DFT-r2SCAN run on tetragonal HfN₈Nb₂Ti₅ (I4/mmm, #139), neutral Nᵢ, 32 atoms per supercell, pure elements as reference finished: energy of formation = 3.5 eV